Calculated properties

According to DFT-PBE, the (010) facet of PtNiGeSi (P2_1/m, #11) (7.0 Å film) has a work function of 4.60 eV.

At the r²SCAN+D3(BJ) level, a sulfur substitutional on selenium (SSe) in CdI2-type tin diselenide (1 in 18) shows a substitution energy of -0.17 eV.

At the PBE+D3 level, the (11-20) facet of InBPSb (P3m1, #156) (7.9 Å film) shows an ionization energy of 4.72 eV.

At the DFT-PBEsol level, a zirconium substitutional on hafnium (ZrHf) in C14 HfAl2 (P6_3/mmc, #194) (1 in 12) shows a lattice constant a of 5.213 Å, a lattice constant c of 8.645 Å, a mean distance from the doped site to its 16 nearest neighbours of 3.108 Å and a change in volume per atom of 0.206 %.

At the DFT-PBE level, an antimony substitutional on tungsten (SbW) in WMoN2 (Pmm2, #25) (25% Sb) shows a lattice constant a of 2.934 Å, a lattice constant b of 2.957 Å, a lattice constant c of 5.041 Å, a mean distance from the doped site to its 6 nearest neighbours of 2.410 Å and a change in volume per atom of 6.168 %.

According to rVV10, the (001) facet of Hf2NbN3 (Immm, #71) (19.0 Å film) has a work function of 3.99 eV.

According to PET-OMat-S (machine-learned potential), the (001) facet of Mn2ZnS3 (Immm, #71) (5.3 Å film) (remark: not the ground state) has a surface energy of 0.79 J/m2.

According to DFT-PBEsol, As substituting for Si in TaSi2 (P3212) (1 in 18) has a substitution energy of 0.59 eV.

According to DFT-PBE, Pd2GeSi (Pmn21) has a density of states within about 0.2 eV of the Fermi level of 0.243 states/eV per atom.

At the PBE+D3(BJ) level, a neutral S-on-Sn antisite (next to 6 S) in Sn2S3Te (P3m1) (24-atom cell, from the pure elements) shows a defect formation energy of 2.83 eV.

According to SevenNet-0 (machine-learned potential), the (110) facet of ZrPtGe (F-43m, #216) (10.8 Å film) has a surface energy of 1.29 J/m2.

At the DFT-PBE level, TiPdSi2 (Pmc2_1, #26) shows a lowest optical phonon at the zone centre (negative if imaginary) of 85.80 cm⁻¹.

At the DFT-PBEsol level, GeSiN2O (P2_1, #4) shows an energy of formation of -1.22 eV/atom.

At the DFT-PBE level, Si2CGe (P-4m2) shows a lattice constant a of 3.457 Å and a lattice constant c of 5.153 Å.

At the DFT-PBE level, Hf2GeSiO8 (I-4, #82) shows a mean electron mass of 1.21 m_e.

At the DFT-r2SCAN level, a neutral nitrogen interstitial (N_{i}) in wurtzite gallium nitride (36-atom cell) shows a net spin moment of the cell of 1 μB and a largest spin moment on one atom of 0.243 μB.

According to DFT-PBE, the (100) facet of KLiZnS2 (I-4m2, #119) (5.9 Å film) has an electron affinity of 3.15 eV.

As measured, MoSe2 (2H, P63/mmc) has a density of 6.9 g/cm³. At the rev-vdW-DF2 level, MoSe2 (molybdenum diselenide) (P2_1/m, #11) shows a lattice constant a of 5.942 Å, a lattice constant b of 3.291 Å, a lattice constant c of 12.89 Å, a density of 6.707 g/cm³, a mean distance to the nearest neighbour of 2.548 Å and a β of the conventional cell of 94.33 °.

At the DFT-PBEsol level, an antimony substitutional on selenium (SbSe) in a sheet of In2SeS (25% Sb) shows a height between the outermost atoms of 5.759 Å, a mean distance from the doped site to its 3 nearest neighbours of 2.831 Å and a change in area per atom of -1.241 %.

Experiment gives bulk Zr3Al (Pm-3m) a band gap of 0 eV (a metal, no gap). According to DFT-PBEsol, the (111) surface of Zr3Al (Pm-3m) (7.5 Å film) has a computed band gap of 0.00 eV.

At the PET-OMAD-S (machine-learned potential) level, SnGeSeTe (Pm, #6) (remark: doubtful: it includes the strain energy of another functional's geometry) shows an energy of formation of -0.22 eV/atom.

According to DFT-r2SCAN, ScGaN2 (R-3m, #166) has an energy of formation of -1.15 eV/atom.

According to PET-OMat-S (machine-learned potential), Ti3MoN2 (Imm2, #44) has a volume of 12.5 Å³/atom.

In the lab, Al2O3 (phase not stated) shows a mean surface energy of 0.905 J/m² (face). At the DFT-PBEsol level, the (11-20) facet of Al2O3 (alumina) (R3m, #160) (9.0 Å film) shows a surface energy of 1.62 J/m2.

At the DFT-PBE level, the (100) facet of Sc2O3 (scandium oxide) (C2/m, #12) (16.9 Å film) shows an electron affinity of 2.56 eV.

At the DFT-PBEsol level, a neutral hydrogen interstitial (H_{i}) in Ag5O6I (R-3c, #167) (24-atom cell) shows a largest shift of a host atom of 0.366 Å.

According to DFT-r2SCAN, the (001) facet of HfTa2C3 (Immm, #71) (4.8 Å film) has a surface energy of 4.11 J/m2.

According to DFT-PBEsol, a neutral oxygen vacancy defect (VO) (site 2 of 8) in Sn2GeSiO8 (Pm, #6) (48-atom cell) has a mean outward shift of the defect site's first shell of neighbours of 0.039 Å and a largest shift of a host atom of 0.294 Å.

According to DFT-PBE, a two-dimensional (2D) nanosheet of HfS2 (hafnium disulfide) has an electron affinity of 5.09 eV.

In experiments on the (110) surface of AlSb (F-43m), the electron affinity is 3.65 eV (single crystal, (110) face, photoelectric threshold minus gap). According to PW91, the (110) facet of cubic aluminum antimonide (11.0 Å film) has an electron affinity of 4.26 eV.

At the PET-OMat-S (machine-learned potential) level, Ge2BiSbTe5 (Cm, #8) (remark: without LO-TO splitting) shows a top optical phonon of 166 cm-1.

At the MACE-MPA-0 (machine-learned potential) level, FeCo2Ni2Pd3 (Pm, #6) shows an energy of formation of 0.02 eV/atom.